DFT-r2SCAN gives ZnCdTe2 in P3m1, #156 a volumetric mass density of 5.647 g/cm³, a mean nearest-neighbor separation of 2.713 Å, a lattice constant a of 4.464 Å, a c lattice constant of 14.76 Å and a mean distance d_avg of the 4 nearest atoms from the Te site of 2.747 Å.
DFT-PBEsol gives GeSc2S2Te2 in I-4m2, #119 a volumetric mass density of 4.832 g/cm³, a mean nearest-neighbor separation of 2.676 Å, a lattice constant a of 5.656 Å, a c lattice constant of 10.35 Å and a mean distance d_avg of the 6 nearest atoms from the Sc site of 2.783 Å.
DFT-PBE gives MoCr4N5 in R-3m, #166 a volumetric mass density of 6.735 g/cm³, a mean nearest-neighbor separation of 2.079 Å, a lattice constant a of 2.945 Å, a c lattice constant of 36.82 Å and a mean distance d_avg of the 6 nearest atoms from the Cr site of 2.079 Å.
DFT-r2SCAN predicts that beta-silicon nitride has a volumetric mass density of 3.202 g/cm³, a mean nearest-neighbor separation of 1.731 Å, a lattice constant a of 7.605 Å, a c lattice constant of 2.905 Å and a mean distance d_avg of the 4 nearest atoms from the Si site of 1.734 Å. Measurements on it find a density of 3.21 g/cm³ (ceramic, 298 K, hot-pressed with 1% MgO, buoyancy) and a = 7.606, c = 2.909 Å (β).